Computed values

With r2SCAN+rVV10, we obtain for epsilon-Cu3Sn in Pmmn, orthorhombic a transport spin polarization (negative if minority spins dominate) of 0.00 %, an rms electron velocity at the Fermi level of 11.00 10⁵ m/s, a minimum directional plasma frequency of 7.28 eV, a bulk resistivity times mean free path, ρ0λ of 9.8 10⁻¹⁶ Ω m², a resistivity times electron mean free path along the axis where the product is smallest of 9.4 10⁻¹⁶ Ω m² and a highest ρλ among the transport axes of 10.5 10⁻¹⁶ Ω m². With r2SCAN meta-GGA, we obtain for intermetallic Cu3Zn3In in I4mm, tetragonal a transport spin polarization (negative if minority spins dominate) of 0.00 %, a minimum directional plasma frequency of 6.59 eV, a maximum plasma frequency over all directions of 8.58 eV, a bulk resistivity times mean free path, ρ0λ of 11.0 10⁻¹⁶ Ω m², a resistivity times electron mean free path along the axis where the product is smallest of 9.7 10⁻¹⁶ Ω m² and a highest ρλ among the transport axes of 14.8 10⁻¹⁶ Ω m².